Simulation summary

According to r2SCAN with semicore states, a Zn atom (bonded to 4 O at 1.90 to 2.16 Å) (the lower in coupling of 2 such) in InGaZnO₄ (amorphous, low density, 4.75 g/cm³) (quenched sample no. 1, free of defects) (remark: such values missed their lab check; a learned potential made the glass) has a C_Q (e²qQ/h) of ⁶⁷Zn of 27.9 MHz.